crystal; space group; system; functional; average nearest-neighbor outward relaxation at the defect site [angstrom]; displacement d_max of the most displaced host atom [angstrom]
Ni3Al4; P-1; neutral Al vacancy defect (site 1 of 2), 35 atoms/cell; DFT (PBE); -0.075; 0.160
rock-salt KCl; Fm-3m; neutral K vacancy, 32-atom cell; DFT (PBE); 0.127; 0.127
willemite-II trisilicon tetranitride; -; neutral N vacancy defect, 28 atoms/cell; DFT (PBE); -0.053; 0.079
Mg2CdZnO4; P3m1; neutral Cd vacancy, 32-atom cell; DFT-LDA; 0.060; 0.249
Pb2HfTiO6; Pmm2; neutral Ti-on-Pb antisite, 30 atoms/cell; DFT (PBEsol); -0.077; 0.687
GeSnO4; P2_1/c; neutral Sn vacancy defect, 36 atoms/cell; DFT (PBE); 0.083; 0.303
GeSi3O8; Cmmm; neutral Si vacancy defect (site 2 of 2), 24 atoms/cell; r2SCAN meta-GGA; 0.123; 0.166
TiSnSe2Te2; Pm; neutral Se vacancy defect (next to 2 Sn and 1 Ti), 24 atoms/cell; r2SCAN+D3(BJ); -0.026; 0.499
In2Ga3AlSb6; P1; neutral In-on-Sb antisite (site 1 of 6), 24 atoms/cell; DFT (PBE); -0.002; 0.099
InAlN2; Pmc21; neutral N vacancy (site 1 of 2), 32-atom cell; DFT (PBE); 0.019; 0.251
sudburyite (palladium monoantimonide); -; neutral Sb-on-Pd antisite, 32 atoms/cell; DFT (PBEsol); 0.131; 0.181
SrZrPd2Sb2; R3m; neutral Zr vacancy defect, 24 atoms/cell; DFT (PBEsol); -0.390; 1.456
Hf2TiCN2; P3m1; neutral Hf vacancy (next to 6 N), 24-atom cell; r2SCAN meta-GGA; 0.116; 0.121
TiNi2Al3; P-3m1; neutral Al vacancy defect (next to 6 Al and 6 Ni), 24 atoms/cell; DFT (PBE); -0.014; 0.064
TiIrSi2; Pmc2_1; neutral Ti vacancy defect, 32 atoms/cell; r2SCAN meta-GGA; -0.106; 0.190
InGaZnO4 (indium gallium zinc oxide); Imma; neutral O vacancy defect (next to 1 Ga, 2 In and 1 Zn), 28 atoms/cell; DFT (PBEsol); -0.072; 0.179
MgCdSSe; P3m1; neutral Mg-on-Cd antisite, 36-atom cell; r2SCAN meta-GGA; -0.078; 0.083
In2SeS; P-6m2; neutral In vacancy defect (next to 1 In and 3 S), 32 atoms/cell; PBE+D3(BJ); 0.134; 1.223
InAlAs2; R3m; neutral As vacancy defect (next to 1 Al and 3 In), 32 atoms/cell; DFT (PBEsol); -0.240; 0.331
tetragonal Zr2Fe; -; neutral Fe-on-Zr antisite, 24 atoms/cell; DFT (PBEsol); -0.076; 0.227
GaAl2As3; P3m1; neutral Ga vacancy defect (site 1 of 2), 36 atoms/cell; DFT (PBE); -0.224; 0.250
GeSi2; P3m1; neutral Si vacancy (site 6 of 8), 36-atom cell; DFT (PBEsol); -0.362; 0.719
Pb5S4Se; C2/m; neutral S vacancy defect (site 2 of 2), 30 atoms/cell; DFT (PBEsol); -0.070; 0.085
AlAs (aluminium arsenide); I-4m2; neutral Al vacancy defect, biaxially strained by -1% in the (001) plane, cell of 32 atoms; DFT (PBEsol); -0.253; 0.287
trigonal elemental selenium; P3_221; neutral lattice vacancy, 27 atoms/cell; DFT (PBEsol); -0.215; 0.256
Sc4InN5; R-3m; neutral N vacancy (site 1 of 3), 30-atom cell; DFT (PBE); 0.102; 0.106
6R-tantalum(IV) sulfide; -; neutral S vacancy defect (site 3 of 4), 24 atoms/cell; r2SCAN+rVV10; -0.046; 0.078
Ti2AlCu; P4/mmm; neutral Ti-on-Cu antisite, 32-atom cell; DFT (PBEsol); 0.044; 0.071
Ga2SbBi; R3m; neutral Ga vacancy defect (next to 3 Bi and 1 Sb), 28 atoms/cell; DFT (PBE); -0.387; 0.434
In3Al2P3As2; Cm; neutral In vacancy defect (site 1 of 3), 30 atoms/cell; DFT (PBEsol); -0.382; 0.588
PdAu; R-3m; neutral Pd vacancy defect, biaxially strained by -0.5% in the (0001) plane ({111} in cubic notation), cell of 32 atoms; DFT (PBEsol); -0.028; 0.047
BiSbSeTe2; Cm; neutral Se vacancy defect (6-fold site), 30 atoms/cell; r2SCAN+D3(BJ); -0.131; 0.360